Compound & System & Functional & Remark & Result \\
\hline
W substituting for Si at the coincidence interface of Si-terminated CoSi2(111) with Ru(0001) & one solute atom per 0.86 nm², matched at 7:13 surface cells, rotated by 5.2°, Ru strained by 2% and 2% & DFT-r2SCAN & not checked against measurements; an idealized interface, with no sites tried inside the Ru & energy change on moving the solute from a substitutional site in bulk CoSi$_2$ to the most stable segregation site 0.00 eV \\
substitutional Ti on the Si sublattice at the Σ5 (310)/[001] STGB in fluorite CoSi$_2$ & solute on the Si site 0.2 Å away from the interface plane, boundary area of 0.89 nm² per solute atom & DFT-r2SCAN & not checked against measurements & segregation energy relative to a substitutional site in bulk CoSi$_2$ (negative = favorable segregation) -0.80 eV \\
Cl substituting for Co at the coincidence interface of Si-terminated CoSi2(111) with bcc Ta(110) & one solute atom per 1.22 nm², matched at 5:8 surface cells, rotated by 24.7°, Ta strained by 0.5% and -1.5% & RPBE & not checked against measurements; an idealized interface, with no sites tried inside the Ta; the solute relaxes over 1 Å off that site & energy change on moving the solute from a substitutional site in bulk CoSi$_2$ to the most stable segregation site -0.71 eV \\
Cu substituting for Co at the coincidence interface of Si-terminated CoSi2(111) with N-terminated wurtzite AlN(000-1) & solute coverage 1 atom per 1.10 nm², 9:13 coincidence cell, 13.9° rotation, AlN strained 0.7% and 0.7% & DFT-r2SCAN & not checked against measurements; an idealized interface, with no sites tried inside the AlN & energy change on moving the solute from a substitutional site in bulk CoSi$_2$ to the most stable segregation site -0.63 eV \\